formula & case & functional & remark & result \\
\hline
vacant O site near the boundary between non-crystalline SiO$_2$ and non-crystalline InGaZnO$_4$ & 5.9 Å into the amorphous SiO2 from interface 2, total charge 0, reaction: Si-Si + HF → Si-F + H-Si & r2SCAN & one path at one site in one model; may include a change elsewhere in the stack; not checked against measurements & TS energy referenced to the separated reactants, neutral site and gas-phase HF 1.28 eV; relative energy of the final state (zero: separated neutral site and HF gas molecule) -0.78 eV \\
host Ga-O bond close to the interface of an amorphous HfO$_2$ film on amorphous InGaZnO$_4$ & 1.4 Å into the amorphous InGaZnO4 from interface 1, total charge 0, reaction: among the atoms of Ga-O + HF, a step that breaks Ga-O, In-O, In-O, In-O, In-F, In-O, In-O, Zn-O, Zn-O, O-Hf, O-Hf and Hf-O and forms Ga-F, Ga-O, Ga-O, Ga-O, In-O, In-O, In-O, In-O, Zn-O, O-Hf, Hf-O, Hf-O and Hf-H & RPBE & one path at one site in one model; a more direct path may be much lower; may include a change elsewhere in the stack; not checked against measurements & TS energy referenced to the separated reactants, neutral site and gas-phase HF 1.22 eV \\